At the PET-OMAD-S (machine-learned potential) level, YIn3Al2N6 in Cm shows a formation enthalpy of -0.71 eV atom⁻¹.
At the PBE+D3 level, Ga2NAs in P3m1 ((10-10)-plane biaxial strain: -0.5%) shows a cell volume per atom of 17.0 Å³/atom.
At the DFT (LDA) level, lithium hafnium oxide (Li2HfO3) in C2/m (+3% equibiaxial strain in (001), other strain components zero) (remark: without LO-TO splitting) shows a highest Γ-point phonon frequency of 633 cm-1.
At the PET-OMat-S (machine-learned potential) level, cesium manganese nickel fluoride (Cs4MnNi3F12) in R-3m shows a cell volume per atom of 16.9 Å³/atom.
According to GW (G0W0@PBEsol), strontium palladium oxide (Sr2PdO3) in Immm ((100)-plane biaxial strain: +1.5%) (remark: doubtful: the step to a band edge, which was taken from another method's bands, may not hold here) has a calculated direct band gap of 1.763 eV.
According to DFT (r2SCAN), Ge2Sc2S2Te3 in Cm (at 6 GPa) has a hole effective mass (harmonic mean over directions) of 0.326 mₑ.
According to SevenNet-0 (machine-learned potential), Ta2CN in P4/nmm has a cell volume per atom of 11.1 Å³/atom.
According to DFT-PBEsol, ordered Hf0.25Ti0.75Si0.75Ge0.25 in Pm (remark: doubtful: it includes the strain energy of another functional's geometry) has a formation enthalpy of -0.79 eV atom⁻¹.